First-principles data

hydroxylated anatase TiO2 (001) facet with 4.7 singly coordinated OH groups per nm², surface Ti atom (bonded to 5 O, and to O of the adsorbate; 1.7 Å below the adsorbate-free surface's top heavy atom) beside intact adsorbed MoO2Cl2, surface coverage 0.78 nm⁻² by r2SCAN+rVV10 (remark: the real surface's full reconstruction is left out) → shortest bond length Ti-O 1.88 Å, longest bond length Ti-O 2.01 Å, bond length Ti-O (to the adsorbate) 2.19 Å